Computed values

Compound, System, Functional, Remark, Segregation energy from the seventh atomic layer to the top atomic layer (negative if favourable) [eV], Segregation energy from the seventh atomic layer to the third atomic layer (a fourfold site) (negative if favourable) [eV], Segregation energy from the seventh atomic layer to the third atomic layer (a threefold site next to one anion) (negative if favourable) [eV], Segregation energy from the seventh atomic layer to the fifth atomic layer (negative if favourable) [eV]
clean GaAs(001) beta2(2x4), "neutral P atom on As's site, slab model with a 2.55 nm² lateral cell", RPBE//r2SCAN+rVV10, r2SCAN+rVV10 missed its lab check, 0.33, -0.06, 0.31, -0.03